Simulation summary

Within MACE-MPA-0+D3(BJ) (machine-learned potential), Sn3GeS2Se6 in P3m1 (+0.8% biaxial strain in the (0001) plane) is found to have a strain-induced change in total energy of 1.156 meV atom⁻¹ and an average in-plane normal stress (+ tensile, − compressive) of 0.948 GPa. Within v2-sregTM, Cd4SbAsCl2 in I-4 (remark: doubtful) is found to have a harmonic mean of the directional hole effective masses of 1.459 m_e. Cs2RbMg3H9 in R-3m was studied in PET-OMAD-S+D3(BJ) (machine-learned potential), where its isotropic shear modulus μ (Hill approximation) equals 21.22 GPa, its VRH-averaged elastic modulus E equals 50.75 GPa, its elastic modulus C11 equals 54.86 GPa, its elastic modulus C12 equals 18.02 GPa, its elastic modulus C13 equals 6.61 GPa and its elastic modulus C33 equals 78.88 GPa. In2Al3P5 in R3m (on the lattice of In2Al3As5) was studied in HSE06 hybrid DFT, where its calculated smallest direct gap equals 1.907 eV. hcp metallic rhodium in P63/mmc (at 8 gigapascals) was studied in MN15-L (remark: doubtful), where its mean Fermi speed equals 4.054 10⁵ m/s. Ag6N2O6SeS in R3 was studied in r2SCAN+rVV10 (remark: doubtful), where its harmonic mean of the directional hole effective masses equals 2.619 m_e. ScHfN in P-6m2 was studied in r2SCAN+SOC, where its average volume per atom equals 15.4 A^3/atom. A-type yttrium(III) oxide in P-3m1 (shear strain of +5.4% between the [0001] and [11-20] directions) was studied in HSE06+BSE, where its refractive index at 589 nm including excitonic effects equals 2.167. When unstrained Y2O3 (Ia-3) is measured, the refractive index is 1.87 (at 5000 nm).